Simulation summary

| compound | space group | system | method | remark | ω_max(Γ) [cm-1] |
|---|---|---|---|---|---|
| tetragonal Sn5CaBa4O15 | P4/mmm | - | MACE-MPA-0 (machine-learned potential) | without LO-TO splitting | 751 |
| NaSbTe2 | R-3m | +3.6% uniaxial strain along [0001] | PBE+D3(BJ) | doubtful; without LO-TO splitting | 254 |
| orthorhombic GeZr2SiO8 | Cmm2 | - | PBE | without LO-TO splitting | 800 |
| BaSrTi2O6 | Cm | -1% biaxial strain in the (001) plane | PBEsol | without LO-TO splitting | 761 |